Simulation summary

rev-vdW-DF2 gives the band of the Si-F stretch of F bonded to Si (the higher in wavenumber of 2 such; one mode per cell) at the reacting site before the step F* + SiF3* → SiF4 (earlier: SiF4 dissociates at its bond to F) on Ru(0001) with no preadsorbed species (simulation cell of 1.0 nm²) (remark: such values missed their lab check in r2SCAN+rVV10) a harmonic wavenumber of 870 cm-1.
rev-vdW-DF2 predicts that the band of the O-H stretch of hydrogen-bonded OH bonded to Si (the lower in wavenumber of 2 such; one mode per cell) at the reacting site after the step O-H* + RuCpEt(CO)2 → O-Ru(C5H5)(CO)2* + C2H6 on α-cristobalite SiO2(101) with a single-silanol density of 4.9 nm⁻² (simulation cell of 1.6 nm²) (remark: such values missed their lab check in r2SCAN+rVV10; the product may have lower forms) has a harmonic wavenumber of 3304 cm-1.
DFT-PBEsol gives the band of the rock of CH3 bonded to Ir (2 modes per cell) at the reacting site after the step SiMe3* → SiMe2* + Me* (earlier: SiMe3(NMe2) dissociates at its bond to NMe2) on Ir(111) with no preadsorbed species (simulation cell of 1.0 nm²) (remark: such values missed their lab check in r2SCAN+rVV10; the product may have lower forms) a harmonic wavenumber (intensity-weighted mean) of 726 cm-1.
PBEsol at r²SCAN's lattice predicts that the Mg_Si–P_Si pair in 4H-silicon carbide (4H polytype, charge -1, C1 symmetry, local vibrational mode: the 2nd highest of 2, mostly of atoms other than the defect's P, in a phonon gap) (remark: its lab check passed, but had no case like this) has a harmonic wavenumber of 663 cm-1.
rev-vdW-DF2 predicts that the band of the Si-H stretch of SiH bonded to three Si (4 modes per cell) at the reacting site after the step BCl3(g) → BCl2* + Cl* (at two bonded surface atoms (bare Si and bare Si)) on Si(110) covered with hydrogen except at the reacting site (simulation cell of 1.3 nm²) (remark: the product may have lower forms) has a harmonic wavenumber (intensity-weighted mean) of 2104 cm-1.
DFT-PBEsol gives the band of the symmetric Mo-C stretch of CH bonded to two C and two Mo (mixed with the Mo-C stretch of CH bonded to two C and Mo; skeletal bend at CH bonded to two C and two Mo; one mode per cell) at the reacting site before the step C5H5* → C5H4* + H* (earlier: Cp is adsorbed alone) on bare Mo(110) (1.1 nm² cell) (remark: such values missed their lab check in r2SCAN+rVV10) a harmonic wavenumber of 371 cm-1.
PBEsol at r²SCAN's lattice gives the Li_Ga–Mg_Ga pair in gallium nitride (charge -1, C1 but nearly Cs symmetry, local vibrational mode: the highest of 5, mostly of atoms other than the defect's Li, in a phonon gap) (remark: its lab check passed, but had no case like this) a harmonic wavenumber of 461 cm-1.
r²SCAN+rVV10 gives the band of the bend of NH bonded to two Si (the lower in wavenumber of 2 such; one mode per cell) at the reacting site after the step N-H* + SiHCl3 → N-SiHCl2* + HCl on β-Si3N4(0001) with NH2 and NH coverages of 6.0 and 6.0 nm⁻² (simulation cell of 1.5 nm²) (remark: such values missed their lab check in r2SCAN+rVV10; the product may have lower forms) a harmonic wavenumber of 911 cm-1 and a harmonic wavenumber with D in place of H of 664 cm-1.
rev-vdW-DF2 predicts that the band of the antisymmetric deformation of CH3 bonded to N (mixed with the antisymmetric deformation of CH3 bonded to C; 2 modes per cell) at the reacting site after the step Ge-H* + Hf(NEtMe)4 → Ge-NEtMe* + HfH(NEtMe)3 on Ge(100)-(2×1)-H phase with all dimers doubly occupied as H–Ge–Ge–H (simulation cell of 1.3 nm²) (remark: the product may have lower forms) has a harmonic wavenumber (intensity-weighted mean) of 1434 cm-1.
DFT-r2SCAN predicts that the N_O–Si_Al pair in rhombohedral perovskite lanthanum aluminate (charge +4, C1 symmetry, local vibrational mode: the 3rd highest of 5 found about its light atoms, shared by the defect's N and Si) (remark: its lab check passed, but had no case like this) has a harmonic wavenumber of 1010 cm-1, a harmonic wavenumber (³⁰Si in place of ²⁸Si at the defect's Si) of 1000 cm-1 and a harmonic wavenumber (¹⁵N in place of ¹⁴N at the defect's N) of 1000 cm-1.
rev-vdW-DF2 predicts that the band of the symmetric C-H stretch of CH3 bonded to Al and Rh (one mode per cell) at the reacting site after the step AlMe3 → AlMe2* + Me* on Rh(111) with no preadsorbed species (simulation cell of 1.0 nm²) (remark: such values missed their lab check in r2SCAN+rVV10; the product may have lower forms) has a harmonic wavenumber of 2864 cm-1.
HSE06 at r²SCAN's lattice predicts that N on O's site next to interstitial H in Cu2O (Pn-3m) (charge 0, Cs symmetry, local vibrational mode: the 2nd highest of 5, a bend or wag of H across its bond to N) (remark: the structure may be metastable in r2SCAN) has a harmonic wavenumber of 882 cm-1.
HSE06 at r²SCAN's lattice gives the Mg_In–P_In pair in indium phosphide (charge 0, C1 symmetry, local vibrational mode: the highest of 12 found about its light atoms) (remark: further local modes may be missing) a harmonic wavenumber (64-site cell, one k-point) of 384 cm-1.
DFT-PBEsol gives the P_Se–Ta_W pair in 2H-tungsten diselenide (2H polytype, at the measured lattice, charge 0, Cs symmetry, local vibrational mode: the 2nd highest of 3) a harmonic wavenumber of 352 cm-1.
RPBE at r²SCAN's lattice gives the N_O–Li_i pair in zinc oxide (charge 0, Cs symmetry, local vibrational mode: the 2nd highest of 6) (remark: its lab check passed, but had no case like this) a harmonic wavenumber of 622 cm-1.
DFT-PBEsol gives the band of the umbrella of CH3 bonded to Ga (one mode per cell) at the reacting site before the step AlMe2* → AlMe* + Me* (earlier: AlMe3 monomer dissociates at its bond to Me) on bare a-InGaZnO4 (simulation cell of 1.2 nm²) (remark: such values missed their lab check in r2SCAN+rVV10; one small patch, and a learned potential made the glass) a harmonic wavenumber of 1171 cm-1.
rev-vdW-DF2 predicts that the band of the Hf-O stretch of O bonded to two Al and Hf (mixed with the Al-O stretch of O bonded to two Al and Hf; one mode per cell) at the reacting site after the step O-HfCl3* + H2O → O-HfCl2(OH)* + HCl (earlier: HfCl4 binds at O-H and loses Cl as HCl) on hydroxylated α-Al2O3(0001), with 15.3 bridging OH per nm² (1.4 nm² cell) (remark: such values missed their lab check in r2SCAN+rVV10; the product may have lower forms) has a harmonic wavenumber of 748 cm-1.
DFT-PBEsol gives the band of the umbrella of CH3 bonded to Si (3 modes per cell) at the reacting site after the step SiMe3(NMe2) → SiMe3* + NMe2* on W(110)-(2×1)-O with O in threefold hollows at half-monolayer coverage (simulation cell of 1.1 nm²) (remark: such values missed their lab check in r2SCAN+rVV10; the product may have lower forms) a harmonic wavenumber (intensity-weighted mean) of 1214 cm-1.
HSE06 at r²SCAN's lattice predicts that the Al_Y–N_O pair in cubic yttrium oxide (charge +2, C1 symmetry, local vibrational mode: the highest of 5, mainly a stretch of O-N) (remark: its lab check passed, but had no case like this) has a harmonic wavenumber of 1035 cm-1.
HSE06 at r²SCAN's lattice gives the Se_As–H_i pair in gallium arsenide (charge 0, C3v symmetry, local vibrational mode: the highest of 2, mainly a stretch of Ga-H) a harmonic wavenumber (64-site cell, one k-point) of 1689 cm-1.
RPBE at r²SCAN's lattice gives Mg on Zr's site next to N on O's site in monoclinic ZrO2 (P21/c) (charge +2, at a 3-fold site of O, C1 symmetry, local vibrational mode: the 2nd highest of 2, an asymmetric O-N-O stretch) (remark: its lab check passed, but had no case like this) a harmonic wavenumber of 863 cm-1.
DFT-PBEsol gives the band of the symmetric Si-C stretch of CH3 bonded to Si (one mode per cell) at the reacting site after the step SiMe3Cl → SiMe3* + Cl* on pristine m-HfO2(-111) surface (simulation cell of 1.3 nm²) (remark: such values missed their lab check in r2SCAN+rVV10; the product may have lower forms) a harmonic wavenumber of 609 cm-1.
DFT-r2SCAN predicts that the Sn_Ge–F_i pair in zinc-blende Si0.5Ge0.5 (an ordered alloy, charge +1, C1 but nearly Cs symmetry, local vibrational mode: the 4th highest of 5 found about its light atoms, in a phonon gap) (remark: its lab check passed, but had no case like this; the defect has a further local mode, which wasn't calculated) has a harmonic wavenumber of 335 cm-1.
rev-vdW-DF2 predicts that the band of the Si-C stretch of CH3 bonded to Mg and Si (mixed with the symmetric Si-C stretch of CH3 bonded to Si; one mode per cell) at the reacting site after the step SiMe3(NMe2) → SiMe3* + NMe2* on bare MgO(100) (1.4 nm² cell) (remark: such values missed their lab check in r2SCAN+rVV10; the product may have lower forms) has a harmonic wavenumber of 583 cm-1.
RPBE gives the Mo_W–H_i pair in 2H-tungsten disulfide (2H polytype, at the measured lattice, charge +1, Cs symmetry, local vibrational mode: the highest of 5) a harmonic wavenumber of 1581 cm-1.